Calculated properties

Calculations on BaS2 [I4/mmm] with PBE yield an electron band mass of 0.52 mₑ.
Calculations on cubic Cs3Sb [Fm-3m] (-2.4% uniaxial strain along [110]) with GLLB-SC yield an electron band mass of 0.42 mₑ.
With GLLB-SC, we obtain for CdMg3SSe3 [R3m] an electron band mass of 0.23 mₑ.
With PBEsol, we obtain for rhombohedral Mg2LaSbO6 [R-3] an electron band mass of 0.44 mₑ.